DFT results

Task: estimate the r2SCAN result for CuMoF₆ [No. 148].
Answer: ρ_calc 4.482 g/cm3, mean nearest-neighbour distance 1.951 angstrom, unit-cell parameter a 4.979 angstrom, lattice parameter c 14.16 angstrom and mean Cu-site bond distance (CN = 6) 2.058 angstrom

Q: What does HSE06+D3 give for As₂SeSBr₂ [No. 6]?
A: The atomic volume is 26.7 Å³/atom.

Q: What does r²SCAN+rVV10 give for ZrPtS3Se [Pm]?
A: The hole effective mass (harmonic mean over directions) is 1.005 m₀ and the median ħω of optical transitions is 3.451 eV.

Task: estimate the HSE06 result for AgCuHgSnSe₄ [No. 39].
Answer: theoretical VBM–CBM gap 0.00 eV

Task: estimate the rSCAN result for NaLiRaSnSe₄ [No. 82] ((001)-plane biaxial strain: -2.4%).
Answer: median ħω of optical transitions 5.780 eV, elastic strain energy 6.891 meV atom⁻¹ and direction-averaged in-plane stress σip (positive for tension) -1.593 GPa

Q: What does r2SCAN give for InAl₅SbAs₅ [No. 25]?
A: The incompressibility is 69 GPa.

Task: estimate the PET-OMat-S (machine-learned potential) result for Mo₂Ag₃Co₃ [No. 38] ([010] axis strained uniaxially by +3%).
Answer: elastic strain energy 4.614 meV atom⁻¹ and σ_uniaxial (tensile > 0) 2.983 GPa

Task: estimate the MS0 result for CrNiAl2 [P4/mmm].
Answer: atomic volume 12.7 Å³/atom

Q: What does PBEsol give for CoNiAl₁₂ [No. 2] ([001] axis strained uniaxially by +1.2%)?
A: The density of states N(E) averaged over approximately EF ± 0.4 eV is 0.405 states/eV per atom, the elastic strain energy is 0.302 meV atom⁻¹ and the σ_uniaxial (tensile > 0) is 0.523 GPa.

Task: estimate the SevenNet-0 (machine-learned potential) result for nickel niobate [No. 65] (remark: not the ground state).
Answer: isotropic shear modulus μ (Hill approximation) 63.69 GPa, modulus of elasticity (Hill average) 169.6 GPa, νH 0.331, vL (polycrystal) 6.906 km s⁻¹, transverse acoustic velocity vT in polycrystalline form 3.468 km s⁻¹ and Debye characteristic temperature from elastic data 507.8 K

Task: estimate the r2SCAN result for Al₃Ga₂P₂As₃ [No. 8].
Answer: theoretical VBM–CBM gap 1.75 eV

Task: estimate the r2SCAN result for MgZrPt₄Ga₂ [No. 38] ((001)-plane biaxial strain: +1%).
Answer: atomic volume 16.6 Å³/atom

Q: What does r2SCAN give for Bi₅SeS₄ [No. 71]?
A: The density of states N(E) averaged over approximately EF ± 0.2 eV is 0.550 states/eV per atom.

Task: estimate the r²SCANh result for Ag₂CdS₂ [No. 14].
Answer: theoretical direct band gap 1.184 eV

Q: What does r2SCAN give for InGa₆N₄As₃ [No. 160]?
A: The heat of formation is -0.17 eV/atom.

Task: estimate the PBEsol result for B₅SbAs₄ [No. 160].
Answer: electron effective mass m* 0.30 m₀

Q: What does HSE06 give for Ag₃Zn₆Ga₂BO₁₂ [No. 23]?
A: The theoretical direct band gap is 1.680 eV.

Q: What does optB88-vdW give for Ti₂WGe₂ [No. 127]?
A: The heat of formation is -0.43 eV/atom.

Q: What does PET-OMat-S (machine-learned potential) give for TaVAl₆ [No. 65] ((010)-plane biaxial strain: +1%)?
A: The atomic volume is 15.7 Å³/atom.

Task: estimate the PBEsol result for Ni₂AuZn [No. 139] (under biaxial strain of -2.25% in the (001) plane, other dimensions fixed) (remark: doubtful: the average over energy may be far from the value at the Fermi level itself, and can even change the other way).
Answer: density of states N(E) averaged over approximately EF ± 0.2 eV 0.838 states/eV per atom

Task: estimate the PBEsol result for Al₄P₃Bi [No. 121].
Answer: incompressibility 73 GPa

Task: estimate the r2SCAN result for Ga₅N₃As₂ [No. 160] (at the lattice parameters of Ga₅N₃P₂).
Answer: mean nearest-neighbour distance 2.042 angstrom and mean As-site bond distance (CN = 4) 2.297 angstrom

Q: What does PBEsol give for Ga₂AsSb [No. 160] ((101̄0)-plane biaxial strain: +1%)?
A: The lattice parameter c is 41.24 angstrom, the ρ_calc is 5.377 g/cm3, the mean nearest-neighbour distance is 2.525 angstrom, the shortest center-to-vertex distance in the Ga coordination polyhedron is 2.463 angstrom, the longest center-to-vertex distance in the Ga coordination polyhedron is 2.670 angstrom and the strain along the (101̄0) plane normal is -0.641 %.

Q: What does r2SCAN give for Y₂Cu₂S₅ [No. 84]?
A: The heat of formation is -1.33 eV/atom.

Q: What does PBEsol give for DySH [No. 187]?
A: The atomic volume is 14.4 Å³/atom.

Task: estimate the N12 result for Ru₃Ir₂Ni₂ [No. 166] ((101̄0)-plane biaxial strain: +2%).
Answer: density of states N(E) averaged over approximately EF ± 0.2 eV 1.368 states/eV per atom

Task: estimate the HSE06 result for KBrF2 [R-3m].
Answer: heat of formation -1.83 eV/atom

Task: estimate the MACE-MPA-0 (machine-learned potential) result for TiTaFeRh [F-43m].
Answer: isotropic shear modulus μ (Hill approximation) 41.69 GPa, modulus of elasticity (Hill average) 116.3 GPa, single-crystal elastic constant C11 218.7 GPa, single-crystal elastic constant C12 167.9 GPa, single-crystal elastic constant C44 58.13 GPa and νH 0.395

Q: What does HSE06 give for CsAgSe [No. 63]?
A: The heat of formation is -0.82 eV/atom.

Q: What does r²SCAN+rVV10 give for CoRuCuAl2 [P4mm] (+1.8% shear strain between [001] and [100])?
A: The density of states N(E) averaged over approximately EF ± 0.2 eV is 0.651 states/eV per atom, the elastic strain energy is 1.736 meV atom⁻¹ and the shearing stress (τ) is 2.532 GPa.

Q: What does r2SCAN give for YScAu2Cd2 [P4/mmm] (-1.5% biaxial strain in the (110) plane)?
A: The density of states N(E) averaged over approximately EF ± 0.2 eV is 0.424 states/eV per atom, the elastic strain energy is 5.960 meV atom⁻¹ and the direction-averaged in-plane stress σip (positive for tension) is -2.968 GPa.

Q: What does PBEsol give for W₃MoSi₂ [No. 42]?
A: The density of states N(E) averaged over approximately EF ± 0.2 eV is 0.610 states/eV per atom.